First-principles data

formula	space group	system	functional	theoretical E<sub>g</sub> [eV]	experiment
Mg2ZnCdSe4	Cm	-	r2SCAN+D3(BJ)-ATM	2.17	-
chalcopyrite AGS	I-42d, no. 122	-	B1WC	2.10	band gap = 2.7 eV
Ge<sub>2</sub>SnS<sub>2</sub>Te	P3m1, no. 156	-	DFT-LDA	0.16	-
monoclinic dicopper tin trisulfide	-	[001] axis strained uniaxially by -1%	HISS	1.42	-
MgSbTe<sub>2</sub>Br	C2/m, no. 12	constrained to the MgSbSe<sub>2</sub>Br lattice	GGA-PBEsol	0.83	-
TiMoS<sub>2</sub>Se<sub>2</sub>	P-6m2, no. 187	-	vdW-DF3-opt2	0.00	-
ordered Cs<sub>1.5</sub>Rb<sub>0.5</sub>AuSb	Pm, no. 6	-	r²SCAN	1.28	-
PbGe<sub>2</sub>Si<sub>2</sub>	Imm2, no. 44	-	GGA-PBEsol	0.00	-
Sr2Lu2Cu2Se3S3	Cm	-	HSE	2.05	-
PbB2SnO6	R-3	-	HSE	5.00	-
ordered ZnS<sub>0.5</sub>Se<sub>0.25</sub>Te<sub>0.25</sub>	P-4m2, no. 115	-	r²SCAN	1.58	-
TiPt<sub>5</sub>	Cmmm, no. 65	-	HSE	0.00	-
TiSi<sub>3</sub>C<sub>4</sub>	Amm2, no. 38	[010] axis strained uniaxially by +1.5%	DD-r2SCANH	2.34	-
SrZnCl<sub>4</sub>	I4<sub>1</sub>/a, no. 88	-	HSE	5.89	-
MoAgPt	I4mm, no. 107	constrained to the MoRhPt lattice	OFR2	0.00	-
LaOsSi<sub>3</sub>	I4mm, no. 107	-1% isotropic strain within the (001) plane	WC	0.00	-